We ran GFN1-xTB (tight binding) on ordered Sn<sub>0.25</sub>Si<sub>0.25</sub>Ge<sub>0.5</sub> (space group Pmm2) (pressure: 2 GPa) (remark: without LO-TO splitting) and found that its top optical phonon is 355 cm⁻¹.
When Ba<sub>2</sub>CaTi<sub>3</sub>O<sub>9</sub> (space group P-3m1) is calculated with LDA+U (remark: doubtful), the hole mass (harmonic mean over directions) is 1.131 m_e.